Computed values

| Crystal | Space group | Functional | Result |
|---|---|---|---|
| FeCo$_{3}$Ga$_{2}$ | P4/mmm, no. 123 | DFT-r2SCAN | rms vibrational amplitude of iron along a single axis at T = 298 K 0.061 Å; rms vibrational amplitude of cobalt along a single axis at T = 298 K 0.066 Å; rms vibrational amplitude of gallium along a single axis at T = 298 K 0.066 Å |
| SnGe3 | P-4m2 | DFT-r2SCAN | rms vibrational amplitude of tin along a single axis at T = 298 K 0.094 Å; rms vibrational amplitude of germanium along a single axis at T = 298 K 0.093 Å |
| SrMg$_{5}$P$_{4}$ | P$\bar{3}$m1, no. 164 | DFT-r2SCAN | rms vibrational amplitude of strontium along a single axis at T = 298 K 0.089 Å; rms vibrational amplitude of magnesium along a single axis at T = 298 K 0.105 Å; rms vibrational amplitude of phosphorus along a single axis at T = 298 K 0.088 Å |
| LaAlIrO$_{6}$ | P$\bar{3}$1c, no. 163 | DFT-r2SCAN | rms vibrational amplitude of lanthanum along a single axis at T = 298 K 0.085 Å; rms vibrational amplitude of aluminum along a single axis at T = 298 K 0.072 Å; rms vibrational amplitude of iridium along a single axis at T = 298 K 0.062 Å; rms vibrational amplitude of oxygen along a single axis at T = 298 K 0.087 Å |
| GeV4Se4S4 | F-43m | DFT-r2SCAN | rms vibrational amplitude of germanium along a single axis at T = 298 K 0.079 Å; rms vibrational amplitude of vanadium along a single axis at T = 298 K 0.085 Å; rms vibrational amplitude of selenium along a single axis at T = 298 K 0.083 Å; rms vibrational amplitude of sulfur along a single axis at T = 298 K 0.089 Å |
| VSF$_{3}$ | P2$_{1}$/c, no. 14 | r2SCAN+U | rms vibrational amplitude of vanadium along a single axis at T = 298 K 0.103 Å; rms vibrational amplitude of sulfur along a single axis at T = 298 K 0.120 Å; rms vibrational amplitude of fluorine along a single axis at T = 298 K 0.141 Å |
| HfSi$_{2}$O$_{6}$ | C2/c, no. 15 | DFT-r2SCAN | rms vibrational amplitude of hafnium along a single axis at T = 298 K 0.063 Å; rms vibrational amplitude of silicon along a single axis at T = 298 K 0.068 Å; rms vibrational amplitude of oxygen along a single axis at T = 298 K 0.088 Å |
| beta1-K2ThF6 | - | DFT-r2SCAN | rms vibrational amplitude of potassium along a single axis at T = 298 K 0.128 Å; rms vibrational amplitude of thorium along a single axis at T = 298 K 0.084 Å; rms vibrational amplitude of fluorine along a single axis at T = 298 K 0.119 Å |
| LaMg2NbN4 | Pmn21 | DFT-r2SCAN | rms vibrational amplitude of lanthanum along a single axis at T = 298 K 0.085 Å; rms vibrational amplitude of magnesium along a single axis at T = 298 K 0.083 Å; rms vibrational amplitude of niobium along a single axis at T = 298 K 0.067 Å; rms vibrational amplitude of nitrogen along a single axis at T = 298 K 0.087 Å |
| NZP-type BaTi$_{4}$(PO$_{4}$)$_{6}$ | - | DFT-r2SCAN | rms vibrational amplitude of barium along a single axis at T = 298 K 0.136 Å; rms vibrational amplitude of titanium along a single axis at T = 298 K 0.067 Å; rms vibrational amplitude of phosphorus along a single axis at T = 298 K 0.067 Å; rms vibrational amplitude of oxygen along a single axis at T = 298 K 0.099 Å |
| Zn$_{2}$Cr$_{3}$O$_{8}$ | P6$_{3}$mc, no. 186 | r2SCAN+U | rms vibrational amplitude of zinc along a single axis at T = 298 K 0.076 Å; rms vibrational amplitude of chromium along a single axis at T = 298 K 0.064 Å; rms vibrational amplitude of oxygen along a single axis at T = 298 K 0.074 Å |
| AgPS$_{2}$ | R$\bar{3}$, no. 148 | DFT-r2SCAN | rms vibrational amplitude of silver along a single axis at T = 298 K 0.163 Å; rms vibrational amplitude of phosphorus along a single axis at T = 298 K 0.120 Å; rms vibrational amplitude of sulfur along a single axis at T = 298 K 0.125 Å |
| orthorhombic HoFeO$_{3}$ | - | r2SCAN+U | rms vibrational amplitude of holmium along a single axis at T = 298 K 0.067 Å; rms vibrational amplitude of iron along a single axis at T = 298 K 0.062 Å; rms vibrational amplitude of oxygen along a single axis at T = 298 K 0.075 Å |
| CsYHgSe$_{3}$ | Cmcm, no. 63 | r2SCAN+rVV10 | rms vibrational amplitude of cesium along a single axis at T = 298 K 0.153 Å; rms vibrational amplitude of yttrium along a single axis at T = 298 K 0.108 Å; rms vibrational amplitude of mercury along a single axis at T = 298 K 0.140 Å; rms vibrational amplitude of selenium along a single axis at T = 298 K 0.112 Å |
| Sr$_{4}$HfZr$_{3}$O$_{12}$ | P$\bar{1}$, no. 2 | DFT-r2SCAN | rms vibrational amplitude of strontium along a single axis at T = 298 K 0.086 Å; rms vibrational amplitude of hafnium along a single axis at T = 298 K 0.056 Å; rms vibrational amplitude of zirconium along a single axis at T = 298 K 0.057 Å; rms vibrational amplitude of oxygen along a single axis at T = 298 K 0.089 Å |
| HoAsSe | Pnma, no. 62 | DFT-r2SCAN | rms vibrational amplitude of holmium along a single axis at T = 298 K 0.076 Å; rms vibrational amplitude of arsenic along a single axis at T = 298 K 0.082 Å; rms vibrational amplitude of selenium along a single axis at T = 298 K 0.075 Å |